Simulation summary

Holes in Cu2CdGeTe3S (Cm) was studied in r2SCAN + SOC (remark: The undoped crystal's own electrons and holes change the coefficient by 10 μV/K or more up to 10¹⁸ per cm³ at 300 K, up to 10¹⁹ at 600 K and up to 10²⁰ at 900 K, and the second set's often at heavier doping and lower temperature too. Those values, of which some even have their sign reversed, hang on the gap, and on giving electrons and holes the same relaxation time. r2SCAN usually makes a gap too narrow. HSE06 gives these bands a gap of 0.66 eV), where its Seebeck coefficient at 600 K (doping 1e+18 per cm³) equals -34 μV/K, its Seebeck coefficient at 600 K (doping 1e+19 per cm³) equals 187 μV/K, its Seebeck coefficient at 600 K (doping 1e+20 per cm³) equals 175 μV/K and its Seebeck coefficient at 600 K (doping 1e+21 per cm³) equals 90 μV/K.
RbNaTiO3 (C2/c) (evaluated at temperature T = 300 K) was studied in r2SCAN, where its lattice thermal conductivity within one 100 nm grain (a) equals 2.7 W/(m K), its lattice thermal conductivity within one 100 nm grain (b) equals 2.2 W/(m K) and its lattice thermal conductivity within one 100 nm grain (c) equals 6.2 W/(m K).